Computed values

near-interface N dangling bond back-bonded to two Si for Si3N4 on polar Al0.25Ga0.75N faces, 4.8 Å into the amorphous Si3N4 from interface 2, the N face, (000-1), of Al0.25Ga0.75N against Si3N4, total charge 0, reaction: N• + H2 → N-H + H / DFT-r2SCAN (remark: one path at one site in one model; only H's modes are counted; not checked against measurements) / ΔE_ZPE‡ (forward, H): -0.088 eV / zero-point correction to the forward migration or reaction barrier for ²H: -0.063 eV / ΔE_ZPE,rev (H): -0.051 eV / zero-point shift of the backward barrier, ²H: -0.036 eV / reaction ZPE change, products minus reactants, with ¹H: -0.038 eV / ΔZPE of reaction for D: -0.027 eV
the aqueous cleavage of the Ge-Si bond of Ge(OH)2F-SiH3 (a cluster model of SiGe) by HF, 3 further explicit waters, etchant at 1 mol/L, associative path / ωB97M-V/SMD//B3LYP-D4 (remark: this method missed its lab check; ωB97M-V's barriers for Ge and SiGe are far above those from measured etch rates) / Gibbs energy of activation at 25 °C taken as the largest increase from the reactants or any preceding minimum: 192.2 kJ mol⁻¹ / base-10 logarithm of the per-bond Eyring rate in s⁻¹ at 25 °C and an etchant concentration of 1 mol L⁻¹: -20.9 / per-bond log_10(k_TST/L mol⁻¹ s⁻¹) at 25 °C in the dilute limit: -20.9